Q: What does DD-RSH-CAM give for interstitial P in cristobalite-like GeSe2 (space group I-42d) (remark: a lower state may be missing; a charge may not be stable; a further charge may be stable; this method missed its lab check)?
A: The lower limit of the stable charge states is -1 e.

Q: What does rev-vdW-DF2//r²SCAN+rVV10 give for the reaction Al(NH3)* + 3 F* → Al vacancy + AlF3(NH3)(g) at a top Al atom (originally bonded to 2 O and 2 F) on non-crystalline Al2O3 with 7.2 F atoms per square nanometre (A = 1.11 nm² per surface cell) (remark: not checked against measurements; a state may be metastable; one patch of a glass that a learned potential made; the surface is metastable, as it has a lower form)?
A: The etch product desorption energy is 2.25 eV.

Task: estimate the CCSD(T)//ωB97X-D3(BJ) result for the gas-phase dissociative electron attachment e⁻ + Al(nPr)Cl2 → AlCl2⁻ + nPr (remark: not checked against measurements).
Answer: thermochemical threshold at 0 K 1.05 eV

Task: estimate the ωB97M-V//ωB97X-D3(BJ) result for gaseous NbF⁺ (quartet, cation of: niobium monofluoride) (remark: the doublet is spin-contaminated, so the true gap may differ much).
Answer: electronic energy of the doublet relative to the quartet 0.58 eV

Task: estimate the RPBE//r²SCAN+rVV10 result for the etch step *ReF3 + *F → ReF4(g) (the Re is an adatom, and takes F from the terrace) on Re(0001) + 3.8 F nm⁻² (terrace) (A = 1.05 nm² per surface cell) (remark: not checked against measurements; the open-shell product is less sure).
Answer: ΔE_rxn (to separated products) 2.60 eV and desorption energy of the gaseous product from its lowest adsorbed form found 2.56 eV

Task: estimate the rev-vdW-DF2//r²SCAN+rVV10 result for the etch step (*N)Si(OH)3 + HF(g) → *NH + SiF(OH)3(g) (HF breaking the last Si-N back bond; once the site has reacted with 2 H2O) on β-Si3N4(0001) with a NH2 coverage of 6.0 nm⁻² and a NH coverage of 6.0 nm⁻² (A = 1.50 nm² per surface cell) (remark: r2SCAN+rVV10 missed its lab check on barriers; a higher saddle may lie on the way; a lower path may exist).
Answer: forward activation barrier starting from the adsorbed reactant 1.33 eV, relative energy of the transition state, with the separated reactants as zero 0.41 eV and activation energy of the reverse reaction, measured from the adsorbed products 2.10 eV

Q: What does PBE0-D3(BJ)//ωB97X-D3(BJ) give for gaseous NiH (name: nickel monohydride) (remark: not checked against measurements)?
A: The vertical IP is 8.49 eV, the AIE is 8.49 eV and the VEA is 0.43 eV.

Task: estimate the DD-PBE0 on r²SCAN geometries result for an interstitial Ba atom in amorphous hydrogenated silicon carbonitride, a-SiCN:H, containing 39 at.% H (in the 0 charge state, mean over the most stable site of each cell) (remark: not checked against measurements; the glass is a bond-switching model).
Answer: insertion energy relative to an isolated Ba atom -2.67 eV

Task: estimate the r²SCAN-D4//ωB97X-D3(BJ) result for the gas-phase dissociative ionization e⁻ + MgCl(NMe2) → MgCl⁺ + NMe2 + 2 e⁻ (remark: not checked against measurements).
Answer: thermochemical threshold at 0 K 10.33 eV

Q: What does LC-ωPBE-D3(BJ)/SMD//B3LYP-D4 give for the Si-Si bond-breaking attack of H2F3⁻(aq) on the Si(SiH3)2(OH)-SiH3 cluster model of silicon (3 additional explicit H₂O, etchant at 1 mol L⁻¹, associative reaction path) (remark: this method missed its lab check; the change with temperature is unreliable)?
A: The log10 of the pseudo-first-order Eyring rate constant per bond in s⁻¹ at 80 °C and 1 mol/L etchant is -3.3.

Task: estimate the DLPNO-CCSD(T)/CBS//B3LYP-D4 plus ωB97M-V/SMD solvation result for the formation of BF2(OH) and Si(OH)4 from H2O and Si(OH)3(OBF2) in aqueous solution (pure water as a continuum only, non-dissociated solutes at 1 mol/L) (remark: checked against only a few measurements).
Answer: ΔG of reaction (25 °C) -14.7 kJ/mol

Q: What does r²SCAN with HSE06 band edges give for interstitial magnesium (Mg(i)) in C-type Sc2O3 (atoms exchanged with reservoirs of the pure elements) (remark: a lower state may be missing; not checked against measurements)?
A: The formation energy (EF = Eg/2) is -0.07 eV and the preferred defect charge q with the electron chemical potential at mid-gap is 2 e.

Q: What does LDA give for a stack of two MoSSe monolayers with opposing dipoles (S-Mo-Se/Se-Mo-S) in the AbA BcB arrangement (registry given bottom first, anions in caps, symmetric dual-gate FET doping, electronic T = 300 K, frozen ions) (remark: not checked against measurements)?
A: The fraction of free carriers localised on layer 1 from the bottom at a hole concentration of 3×10¹³ cm⁻² is 0.46, the fraction of free carriers localised on layer 2 from the bottom at a hole concentration of 3×10¹³ cm⁻² is 0.54, the fraction of free carriers localised on layer 1 from the bottom at a hole concentration of 1×10¹³ cm⁻² is 0.45, the fraction of free carriers localised on layer 2 from the bottom at a hole concentration of 1×10¹³ cm⁻² is 0.55, the fraction of free carriers localised on layer 1 from the bottom at a hole concentration of 0.3×10¹³ cm⁻² is 0.45 and the fraction of free carriers localised on layer 2 from the bottom at a hole concentration of 0.3×10¹³ cm⁻² is 0.55.

Q: What does scalar-relativistic r²SCAN give for the Ar–W pair (neutral atoms, isolated) (lowest electronic state identified)?
A: The energy of the second-lowest electron configuration found relative to the lowest at r = 0.3 Å is 0.73 eV, the energy of the second-lowest electron configuration found relative to the lowest at r = 0.35 Å is 0.47 eV, the energy of the second-lowest electron configuration found relative to the lowest at r = 0.5 Å is 0.99 eV, the energy of the second-lowest electron configuration found relative to the lowest at r = 0.6 Å is 0.34 eV, the energy of the second-lowest electron configuration found relative to the lowest at r = 0.7 Å is 0.14 eV and the energy of the second-lowest electron configuration found relative to the lowest at r = 0.8 Å is 0.98 eV.

Q: What does r²SCAN on r²SCAN+rVV10 geometries give for a slab model of the monoclinic ZrO2 (010) surface (P21/c, free-standing, 6 cation layers) (in-plane lattice: relaxed, reference area: as cut, surfaces: bare) (remark: not checked against measurements)?
A: The surface formation energy (mean of both faces) is 1.35 J/m², the energy above the bulk monoclinic (P21/c) polymorph is 377.1 meV per cation and the magnitude of the vacuum-level step across the film is 0.00 eV.

Q: What does r²SCAN+rVV10 give for a free-standing (-111) film of 6 cation layers cut from monoclinic (P21/c) ZrO2 (bare, doped with 2 Gd for Zr and 1 O vacancy per 44 Å² cell, dopants in the outermost cation layer) (remark: not checked against measurements)?
A: The mean CN_eff(Gd) is 5.45, the mean Gd–ligand bond length is 2.275 angstrom, the average Bader charge of Gd is 2.11 e, the closest Gd···Gd contact distance is 3.54 angstrom, the minimum distance r_min from Gd to the O vacancy site is 2.13 angstrom and the change in bond vectors far from the dopant atoms (mean) is 0.00 angstrom.